First-principles data

formula, case, functional, remark, result
a-InGaZnO (In:Ga:Zn = 10:1:1), "Ga atom (with a share of the trapped electrons; neighbours O at 1.87, 1.88 and 1.89 Å; nearest metal In at 2.76 Å; 1.61 Å from the defect) at an O vacancy with one H 2.5 Å away (charge -1; as H on metal; the missing O was bonded to 2 In and 1 Ga; the metals nearest to the vacant site are In at 1.4 Å, Ga at 1.6 Å, In at 2.2 Å, In at 3.2 Å and In at 3.5 Å)", LAK ΔSCF on r2SCAN geometries, "not checked against measurements; a learned potential made the glass; metals trap two of the electrons, and in HSE06 such forms are almost never as stable as charge +1; without the cell's charged background, about 0.2 eV higher per unit of positive charge", XPS chemical shift ΔEb of the Ga 2p level relative to its mean in the defect-free film 0.03 eV
"fluorinated (010)-oriented beta-phase Ga₂O₃, fluorine areal density 11.6×10¹⁴ cm⁻²", "ligand transfer F* + SiCl(CH3)3 → Cl* + SiF(CH3)3, which hands Cl to a top Ga atom (originally bonded to 3 F and 2 O), 1.37 nm² cell", r2SCAN+rVV10, "this method missed its lab check on barriers; a more strongly bound state lies off this path; the surface is metastable, as it has a lower form", "Ea,overall (largest rise from any state to a later one, incl. desorption) 0.95 eV"
clean GaN(10-10), "band of the skeletal bend at N bonded to two C and two Ga (mixed with the skeletal bend at Ga bonded to four N; the lower in wavenumber of 2 such; one mode per cell) at the reacting site after the step Hf(NMe2)4 → Hf(NMe2)3* + NMe2*, 1.0 nm² cell", r2SCAN+rVV10, the product may have lower forms, assigned motion's contribution to the vibrational band 40 %
"otherwise clean Si(001)-2×1, strained by −1.5% in its plane", "reaction SiH2Cl* → SiH2* + Cl* (decomposition of an adsorbed fragment; the group's Cl moves to a surface Si atom that is three or more bonds from its site, and its Si atom bonds to a surface Si atom that is two bonds from its site) at the two atoms of one dimer (Si-SiH2Cl and Si-Cl), 2.29 nm² cell", RPBE//r2SCAN+rVV10, "r2SCAN+rVV10 missed its lab check on barriers; a state with two lone dangling bonds may have a lower, spin-polarized form; the reference surface relaxed to a lower form", "activation energy barrier (Ea) 0.65 eV; reverse barrier height Eb,rev 0.85 eV"
interstitial H near the interface of SiO₂ on Si₀.₇₅Ge₀.₂₅(001) strained to Si, "1.0 Å into the amorphous SiO2 from interface 2, bonded to 1 O at charge +1, bonded to 1 Si at charge -1", DFT-HSE06, one site in one model; its rebonding leaves an atom further out short of a bond; this method missed its lab check, "isotropic Si-29 hyperfine coupling constant of the atom with the largest spin density, charge state 0 -255.8 MHz"
near-interface V_Si at SiO₂/4H-SiC(1-100), "5.6 Å into the 4H-SiC from interface 2, at a site bonded to 4 C", DFT-HSE06, one site in one model; the defect moves or rebonds away from this site, "spin-only total magnetic moment of the supercell, charge state +1 1 Bohr magnetons; minimum C–C distance across the vacancy (q = +1) 1.56 Å; largest Hirshfeld atomic magnetic moment, on C, in charge state +1 0.48 Bohr magnetons"
SrF₂(111) facet, "ligand transfer F* + Hacac → acac* + HF, which hands acac to a top Sr atom (originally bonded to 7 F), 1.29 nm² cell", RPBE//r2SCAN+rVV10, r2SCAN+rVV10 missed its lab check on barriers; a lower path may exist; the saddle may be that of another motion, "activation energy from the adsorbed state 0.97 eV; transition-state energy relative to the separated reactants 1.08 eV; reverse barrier height referenced to the adsorbed products 0.09 eV; Ea,overall (largest rise from any state to a later one, incl. desorption) 1.18 eV"
CH₃CH₂I* → C₂H₅* + I* on Ir(111) precovered with 2.9 CH₂CHCH₂/nm², 1.03 nm² cell, RPBE//rev-vdW-DF2, "the program warned about an electronic state; the layer rearranges into a higher form than its reference, and a lower one may exist; any barrier to entering the layer is left out", apparent activation energy relative to the gas-phase reactant 1.46 eV